At the r2SCAN on HSE06 geometries level, Fe on Si's site in alpha-quartz SiO2 (space group P3221) (charge +1, spin 3/2, about C2 symmetry, nucleus: O with 2 Si at 1.60 to 1.63 Å, 4.22 Å from the atom with the most spin, mean of 2 alike, the lower in isotropic coupling's size of 2 such) shows a C$_Q$(¹⁷O) of -5.02 MHz and a Voronoi atomic spin population ρ of 0.006 electrons.
According to r2SCAN on HSE06 geometries, a defect pair of a nitrogen substitutional on oxygen and a nitrogen substitutional on oxygen in baddeleyite-type HfO$_2$ (charge +1, spin 1/2, on the O site with 3 Hf at a mean 2.08 Å and the O site with 3 Hf at a mean 2.08 Å, about C1 symmetry, nucleus: O with 3 Hf at 2.05 to 2.11 Å, 2.72 Å from the atom with the most spin) has a C$_Q$(¹⁷O) of -0.73 MHz and a Voronoi atomic spin population ρ of 0.021 electrons.